Task: estimate the r²SCAN+rVV10 result for a polar o-phase (Pca21) Hf0.5Zr0.5O2 (001) film with 6 layers of metal ions and vacuum on both sides (polar axis c, Hf and Zr in alternate planes, with 1 × (O replaced by NH) on each face per 26 Å² cell, faces named by its polarization as cut) (remark: not checked against measurements; the film left that phase as it relaxed, and what it became depends on the search).
Answer: percentage change from bulk in the separation of cation layers 1 and 2 (labelled from the positively polarised face) 4.1 %, percentage change from bulk in the separation of cation layers 2 and 3 (labelled from the positively polarised face) 4.7 %, percentage change from bulk in the separation of cation layers 3 and 4 (labelled from the positively polarised face) 3.8 %, percentage change from bulk in the separation of cation layers 4 and 5 (labelled from the positively polarised face) 4.6 % and percentage change from bulk in the separation of cation layers 5 and 6 (labelled from the positively polarised face) 3.6 %

Task: estimate the r²SCAN+rVV10 result for a free-standing (110) film of 8 cation layers cut from polar orthorhombic (Pca21) HfO2 (polar axis c, bare) (remark: this method missed its lab check).
Answer: interlayer relaxation between cation layers 1 and 2 relative to the bulk (numbered from the surface, averaged over both faces) -17.5 %, interlayer relaxation between cation layers 2 and 3 relative to the bulk (numbered from the surface, averaged over both faces) 7.8 %, interlayer relaxation between cation layers 3 and 4 relative to the bulk (numbered from the surface, averaged over both faces) -5.7 % and interlayer relaxation between cation layers 4 and 5 relative to the bulk (numbered from the surface, averaged over both faces) 3.3 %

Task: estimate the r²SCAN+rVV10 result for an unsupported 6-cation-layer ZrO2 (100) slab cleaved from the monoclinic P21/c phase (2 O replaced by 2 F apiece on each surface per 28 Å² cell) (remark: not checked against measurements).
Answer: interlayer relaxation between cation layers 1 and 2 relative to the bulk (numbered from the surface, averaged over both faces) 11.8 %, interlayer relaxation between cation layers 2 and 3 relative to the bulk (numbered from the surface, averaged over both faces) -1.3 % and interlayer relaxation between cation layers 3 and 4 relative to the bulk (numbered from the surface, averaged over both faces) 2.6 %